DFT results

ωB97M-V//r²SCAN+rVV10 gives F/GaN(10-10) (atomic adsorption, surface precovered with one NH$_{2}$ per top Ga and one H per top N) (at an adsorbate coverage of 1.01 per square nanometre) (remark: not checked against measurements; at best metastable, as a reacted form is lower in r2SCAN+rVV10) an adsorbate binding energy E$_{b}$ (more negative = stronger binding) of -1.95 eV and an adsorption energy using one-half the total energy of free F$_{2}$ as the zero of -1.13 eV.
LAK + defect scattering theory gives a molybdenum interstitial (Mo$_{i}$) in Al$_{5}$Mo (R-3c) (remark: not checked against measurements; a host atom left its site as it relaxed; may depend on the cell's size) an isotropic average of the dilute-limit defect resistivity per at.% of 57.9 μΩ cm per at.%.